H⁺ release from aqueous [CoF$_{2}$(H$_{2}$O)$_{4}$]⁺ to form dissolved [CoF$_{2}$(OH)(H$_{2}$O)$_{3}$] was studied in PBE0-D3(BJ)/SMD//B3LYP-D4 with 12 explicit outer waters (remark: the same calculation in ωB97M-V/SMD missed its lab check; the method's mean absolute error on like measurements is 2.2 log units), where its pK_a at 25 °C equals 2.3.
Within ωB97M-V/SMD//B3LYP-D4 with 12 explicit outer waters, the reaction [SbF$_{2}$(OH)(H$_{2}$O)$_{2}$](aq) ⇌ [SbF$_{2}$(OH)$_{2}$]⁻(aq) + H$_{2}$O + H⁺(aq) (remark: this method missed its lab check; the method's mean absolute error on like measurements is 1.6 log units; a structure keeps a stray imaginary mode) is found to have a pK_a at 25 °C of 4.5 and a standard reaction free energy ΔG° at 25 °C of 25.5 kJ/mol.
[Cu(OH)3(H2O)] = [Cu(OH)4]⁻ + H⁺ in aqueous solution was studied in r2SCAN-D4/SMD//B3LYP-D4 with no outer waters and a literature proton hydration energy (remark: the same calculation in ωB97M-V/SMD missed its lab check; the method's mean absolute error on like measurements is 4.0 log units), where its pK_a at 25 °C equals 3.1.
Within ωB97M-V/SMD//B3LYP-D4 with no outer waters and a literature proton hydration energy, the aqueous equilibrium C6H8NO6⁻ ⇌ C6H7NO6²⁻ + H⁺ (ligand, in any protonation state: nitrilotriacetate) (remark: this method missed its lab check; the method's mean absolute error on like measurements is 3.0 log units) is found to have a pK_a at 25 °C of 2.7 and a standard reaction free energy ΔG° at 25 °C of 15.6 kJ/mol.
Within ωB97M-V/SMD//B3LYP-D4 with 12 explicit outer waters, the aqueous equilibrium [Ir(OH)5(H2O)]²⁻ ⇌ [Ir(OH)6]³⁻ + H⁺ (remark: this method missed its lab check; the method's mean absolute error on like measurements is 1.6 log units) is found to have a pK_a at 25 °C of 13.7 and a standard reaction free energy ΔG° at 25 °C of 78.0 kJ/mol.
Within ωB97M-V/SMD//B3LYP-D4 with no outer waters and a literature proton hydration energy, the aqueous equilibrium [VOF(OH)(H2O)3]⁺ ⇌ [VOF(OH)2] + 2 H2O + H⁺ (remark: this method missed its lab check; the method's mean absolute error on like measurements is 4.1 log units) is found to have a pK_a at 25 °C of -10.5 and a standard reaction free energy ΔG° at 25 °C of -60.0 kJ/mol.
Within ωB97M-V/SMD//B3LYP-D4 with no outer waters and a literature proton hydration energy, the aqueous equilibrium [Mg(NH2OH)(H2O)5]²⁺ ⇌ [Mg(NH2OH)(OH)(H2O)4]⁺ + H⁺ (ligand, in any protonation state: hydroxylamine) (remark: this method missed its lab check; the method's mean absolute error on like measurements is 4.1 log units) is found to have a pK_a at 25 °C of 6.6 and a standard reaction free energy ΔG° at 25 °C of 37.6 kJ/mol.
Within r2SCAN-D4/SMD//B3LYP-D4 with no outer waters and a literature proton hydration energy, the aqueous-phase conversion of [WO$_{2}$(C$_{6}$H$_{4}$O$_{2}$)(OH)(H$_{2}$O)]⁻ to [WO$_{3}$(C$_{6}$H$_{4}$O$_{2}$)(H$_{2}$O)]²⁻ with release of H⁺ (ligand, in any protonation state: catecholate) (remark: the same calculation in ωB97M-V/SMD missed its lab check; the method's mean absolute error on like measurements is 4.0 log units) is found to have a pK_a at 25 °C of 11.1.
Within r2SCAN-D4/SMD//B3LYP-D4 with no outer waters and a literature proton hydration energy, the acid–base equilibrium [Ru(C$_{4}$H$_{5}$O$_{6}$)(H$_{2}$O)$_{4}$]²⁺ ⇌ H⁺ + [Ru(C$_{4}$H$_{4}$O$_{6}$)(H$_{2}$O)$_{4}$]⁺ in aqueous medium (ligand, in any protonation state: L-tartrate) (remark: the same calculation in ωB97M-V/SMD missed its lab check; the method's mean absolute error on like measurements is 4.0 log units) is found to have a pK_a at 25 °C of -5.9.
the aqueous equilibrium [Ga(C2HO4)(H2O)5]²⁺ ⇌ [Ga(C2O4)(H2O)4]⁺ + H2O + H⁺ (ligand, in any protonation state: oxalate) was studied in ωB97M-V/SMD//B3LYP-D4 with no outer waters and a literature proton hydration energy (remark: this method missed its lab check; the method's mean absolute error on like measurements is 4.1 log units), where its pK_a at 25 °C equals -9.5 and its standard reaction free energy ΔG° at 25 °C equals -54.3 kJ/mol.
Within PBE0-D3(BJ)/SMD//B3LYP-D4 with 12 explicit outer waters, the reaction [LaF$_{3}$(H$_{2}$O)$_{5}$](aq) ⇌ [LaF$_{3}$(OH)(H$_{2}$O)$_{3}$]⁻(aq) + H$_{2}$O + H⁺(aq) (remark: the same calculation in ωB97M-V/SMD missed its lab check; the method's mean absolute error on like measurements is 2.2 log units) is found to have a pK_a at 25 °C of 10.6.
the aqueous equilibrium [In(C4H5O6)(H2O)5]²⁺ ⇌ [In(C4H4O6)(H2O)4]⁺ + H2O + H⁺ (ligand, in any protonation state: L-tartrate) was studied in ωB97M-V/SMD//B3LYP-D4 with 12 explicit outer waters (remark: this method missed its lab check; the method's mean absolute error on like measurements is 1.6 log units), where its pK_a at 25 °C equals 1.6 and its standard reaction free energy ΔG° at 25 °C equals 9.4 kJ/mol.
Within r2SCAN-D4/SMD//B3LYP-D4 with no outer waters and a literature proton hydration energy, H⁺ release from aqueous [Ti(OH)$_{3}$(H$_{2}$O)$_{3}$]⁺ to form dissolved [Ti(OH)$_{4}$(H$_{2}$O)$_{2}$] (remark: the same calculation in ωB97M-V/SMD missed its lab check; the method's mean absolute error on like measurements is 4.0 log units) is found to have a pK_a at 25 °C of 3.6.
the reaction [MoO$_{2}$(OH)$_{2}$(H$_{2}$O)](aq) ⇌ [MoO$_{3}$(OH)]⁻(aq) + H$_{2}$O + H⁺(aq) was studied in ωB97M-V/C-PCM//B3LYP-D4 with no outer waters and a literature proton hydration energy (remark: the same calculation in ωB97M-V/SMD missed its lab check), where its pK_a at 25 °C equals -1.4.
the acid–base equilibrium [Fe(C$_{3}$H$_{4}$N$_{2}$)(H$_{2}$O)$_{5}$]²⁺ ⇌ H⁺ + [Fe(C$_{3}$H$_{4}$N$_{2}$)(OH)(H$_{2}$O)$_{4}$]⁺ in aqueous medium (ligand, in any protonation state: imidazole) was studied in ωB97M-V/C-PCM//B3LYP-D4 with no outer waters and a literature proton hydration energy (remark: the same calculation in ωB97M-V/SMD missed its lab check), where its pK_a at 25 °C equals 6.8.
the acid–base equilibrium [GaCl(H$_{2}$O)$_{5}$]²⁺ ⇌ H⁺ + [GaCl(OH)(H$_{2}$O)$_{4}$]⁺ in aqueous medium was studied in ωB97M-V/SMD//B3LYP-D4 with 12 explicit outer waters (remark: this method missed its lab check; the method's mean absolute error on like measurements is 1.6 log units), where its pK_a at 25 °C equals 2.3 and its standard reaction free energy ΔG° at 25 °C equals 13.1 kJ/mol.